Computed values

At the PBEsol level, ScAlBN₃ (space group P-3m1) shows a calculated lowest direct band-gap energy E_dir of 1.100 eV.